Crystal	Space group	System	Theory	d_min(B–As), q = 0 [Å]	B dopant offset from the lattice site at q = 0 [Å]
zinc blende AlAs	F-43m, no. 216	aluminum-site boron	r2SCAN	2.19	0.01